First-principles data

transition-state theory on r2SCAN+rVV10 gives MoO2Cl2 adsorbed on Ru(0001) with 1 ML of H in fcc hollow sites (1.01 nm² cell, gas at 10 Pa) (remark: not checked against measurements; another reaction may be faster) a log10 θ_mol,eq (fractional, non-reactive) at 250 °C of -8.4.
transition-state theory on r2SCAN+rVV10 predicts that bis(ethylcyclopentadienyl)ruthenium adsorbed on a full inhibitor layer of methanethiol (bound by MeSH → CH3S* + ½ H2; 6.2 per nm²), less one molecule per cell, on clean (100)-oriented TiN surface (1.78 nm² cell, gas at 10 Pa) (remark: not checked against measurements; with estimated vibrations) has a log10 θ_mol,eq (fractional, non-reactive) at 250 °C of -8.7.
transition-state theory on optB88-vdW//r2SCAN+rVV10 gives SiH4 adsorbed on a-Si3N4 with 4.3 NH2/nm² and 4.3 NH/nm² (1.16 nm² cell, gas at 10 Pa) (remark: not checked against measurements; one patch of a glass that a learned potential made; the slab has a lower form) a log10 θ_mol,eq (fractional, non-reactive) at 250 °C of -7.0.
transition-state theory on ωB97M-V//r2SCAN+rVV10 predicts that octylphosphonic acid adsorbed on amorphous SiO2 with 4.1 OH per nm² (2.90 nm² cell, gas at 10 Pa) (remark: not checked against measurements; one patch of a glass that a learned potential made; the slab has a lower form) has a log10 θ_mol,eq (fractional, non-reactive) at 250 °C of -0.7.
transition-state theory on optB88-vdW//r2SCAN+rVV10 gives MoCl5 adsorbed on a full inhibitor layer of 1,2,4-triazole (bound by triazole → C2H3N3*; 2.6 per nm²), less one molecule per cell, on Mo (110), bare (1.54 nm² cell, gas at 10 Pa) (remark: not checked against measurements; with estimated vibrations) a log10 θ_mol,eq (fractional, non-reactive) at 400 °C of 0.0.
transition-state theory on optB88-vdW//r2SCAN+rVV10 gives SnCl4 adsorbed on H/Si(110) (1 H on each first-layer Si) (1.25 nm² cell, gas at 10 Pa) (remark: not checked against measurements) a log10 θ_mol,eq (fractional, non-reactive) at 250 °C of -8.3.
transition-state theory on optB88-vdW//r2SCAN+rVV10 predicts that MoOCl4 adsorbed on a full inhibitor layer of 3-hexyne (bound by hexyne → C6H9* + ½ H2; 3.4 per nm²), less one molecule per cell, on W (110), bare (1.48 nm² cell, gas at 10 Pa) (remark: not checked against measurements; with estimated vibrations) has a log10 θ_mol,eq (fractional, non-reactive) at 400 °C of 0.0.
transition-state theory on r2SCAN+rVV10 gives MoOCl4 adsorbed on bare a-HfO2 (1.19 nm² cell, gas at 10 Pa) (remark: one patch of a glass that a learned potential made; the adsorbed molecule has a nearly broken bond) a log10 θ_mol,eq (fractional, non-reactive) at 250 °C of 0.0.
transition-state theory on r2SCAN+rVV10 gives butanethiol adsorbed on amorphous Si2N2O with 1.7 NH2, 3.4 OH and 3.4 NH per nm² (1.18 nm² cell, gas at 10 Pa) (remark: not checked against measurements; one patch of a glass that a learned potential made; the slab has a lower form) a log10 θ_mol,eq (fractional, non-reactive) at 250 °C of -6.6.
transition-state theory on HSE06-D3(BJ)//r2SCAN+rVV10 predicts that tetrakis(dimethylamido)hafnium adsorbed on a full inhibitor layer of 3-hexyne (bound by hexyne + H* → C6H11*; 2.8 per nm²) on model native oxide of Cu: Cu2O(100), bridging OH coverage 5.6 per nm² (1.43 nm² cell, gas at 10 Pa) (remark: not checked against measurements; with estimated vibrations) has a log10 θ_mol,eq (fractional, non-reactive) at 250 °C of -10.4.
transition-state theory on rev-vdW-DF2//r2SCAN+rVV10 gives (benzene)(1,3-cyclohexadiene)ruthenium adsorbed on Co (0001), bare (0.84 nm² cell, gas at 10 Pa) (remark: this method missed its lab check on desorption; crowded by its periodic images; the adsorbed molecule has a nearly broken bond) a log10 θ_mol,eq (fractional, non-reactive) at 250 °C of 0.0.
transition-state theory on optB88-vdW//r2SCAN+rVV10 gives butylphosphonic acid adsorbed on clean C54-TiSi2(001) surface (1.57 nm² cell, gas at 10 Pa) (remark: not checked against measurements; the slab has a lower form) a log10 θ_mol,eq (fractional, non-reactive) at 250 °C of 0.0.
transition-state theory on optB88-vdW//r2SCAN+rVV10 predicts that bis(ethylcyclopentadienyl)ruthenium adsorbed on a full inhibitor layer of aniline (bound by aniline + OH* → C6H6N* + H2O; 3.6 per nm²) on wurtzite CoO(0001) with 5.7 bridging OH per nm² (a model of cobalt's native oxide) (1.40 nm² cell, gas at 10 Pa) (remark: not checked against measurements; this method nearly closes the oxide's gap; with estimated vibrations) has a log10 θ_mol,eq (fractional, non-reactive) at 250 °C of -5.9.
transition-state theory on rev-vdW-DF2//r2SCAN+rVV10 gives bis(tert-butylimido)bis(dimethylamido)molybdenum adsorbed on a full inhibitor layer of (dimethylamino)trimethylsilane (bound by SiMe3(NMe2) + H* → SiC3H9* + C2H7N; 2.7 per nm²) on a-Al2O3 (7.2 OH/nm²) (1.11 nm² cell, gas at 10 Pa) (remark: not checked against measurements; crowded by its periodic images; one patch of a glass that a learned potential made; the slab has a lower form; with estimated vibrations) a log10 θ_mol,eq (fractional, non-reactive) at 250 °C of -8.9.
transition-state theory on rev-vdW-DF2//r2SCAN+rVV10 predicts that HfCl4 adsorbed on a full inhibitor layer of acetylacetone (enol) (bound by Hacac → C5H7O2* + ½ H2; 2.7 per nm²) on bare Cu(111) (1.48 nm² cell, gas at 10 Pa) (remark: not checked against measurements; the inhibitors move aside, over an unknown barrier; with estimated vibrations) has a log10 θ_mol,eq (fractional, non-reactive) at 250 °C of 0.0.
transition-state theory on r2SCAN+rVV10 gives MoO2Cl2 adsorbed on a full inhibitor layer of ethanol (bound by EtOH + OH* → C2H5O* + H2O; 4.5 per nm²), less one molecule per cell, on hydroxylated monoclinic ZrO2(-111), with 4.5 bridging OH per nm² (1.33 nm² cell, gas at 10 Pa) (remark: not checked against measurements; with estimated vibrations) a log10 θ_mol,eq (fractional, non-reactive) at 400 °C of 0.0.